Simulation summary

crystal & system & method & remark & activation barrier from the adsorbed reactant [eV] & energy of the transition state relative to the gas-phase reactant [eV] & energy of the transition state less that on the clean surface, both relative to the gas [eV] \\
\hline
the reaction NiCp(NO)* → Ni(Cp)* + NO* on Ni/Si-terminated NiSi(111) precovered with 2.6 H per nm² & 1.16 nm² cell & rev-vdW-DF2 & this method missed its lab check on clean surfaces' barriers; the layer rearranges into a higher form than its reference, and a lower one may exist & 0.21 & -2.06 & 0.43 \\